Computed values

bixbyite In<sub>2</sub>O<sub>3</sub>, vacancy-vacancy pair (V<sub>In</sub>–V<sub>O</sub>), charge 0, spin 1/2, on the In site with 6 O at a mean 2.19 Å, about C1 symmetry, nucleus: In with 6 O at 2.13 to 2.24 Å, 4.74 Å from the atom with the most spin by PBEsol on HSE06 geometries (remark: this charge is never the stable one) => ¹¹⁵In nuclear quadrupole coupling constant -86.7 MHz, net spin within the atom's Voronoi cell 0.002 electrons
Ga1 In1 O4 Zn1 (P2/m), Mn at the Ga position, Ga and Zn ordered in rows, charge +1, spin 3/2, about Cs symmetry, nucleus: In with 6 O at 2.13 to 2.26 Å, 3.62 Å from the atom with the most spin, mean of 2 alike by DD-PBE0 on HSE06 geometries (remark: the sign means little, as η is near 1) => ¹¹⁵In nuclear quadrupole coupling constant -164 MHz
O1 Zn1, In-vacancy pair (In<sub>Zn</sub>–V<sub>Zn</sub>), charge 0, spin 1/2, about C1 symmetry, nucleus: In with 4 O at 1.98 to 2.16 Å, part of the defect, 4.56 Å from the atom with the most spin by r2SCAN on HSE06 geometries => ¹¹⁵In nuclear quadrupole coupling constant 248 MHz, net spin within the atom's Voronoi cell 0.000 electrons
α-Al<sub>2</sub>O<sub>3</sub>, In at the Al position, charge -1, spin 1/2, about C3 symmetry, nucleus: In with 6 O at 2.10 to 2.34 Å, part of the defect and with the most spin by DD-PBE0 on HSE06 geometries (remark: this charge is never the stable one) => ¹¹⁵In nuclear quadrupole coupling constant 147 MHz, net spin within the atom's Voronoi cell 0.413 electrons